DFT results

Formula & Case & Functional & Remark & Result \\
\hline
HCl on Si-CH3-terminated α-cristobalite SiO2(101) (4.9 Si-CH3 per nm²) & not dissociated, surface concentration 0.61E14 cm-2 & r2SCAN+rVV10 & - & sum of the net atomic Bader charges over the adsorbate -0.03 e; VL shift upon adsorption 0.28 eV \\
CCHCHCCHC adsorbed on N-precovered Rh(111) with 4.0 N atoms per nm² & 1.01 nm² surface supercell & rev-vdW-DF2 & the layer rearranges into a higher form than its reference, and a lower one may exist & Bader net charge Q_ads -0.70 e; adsorption-induced work function shift Δφ -0.76 eV; highest harmonic wavenumber of the adsorbate 3064 cm⁻¹ \\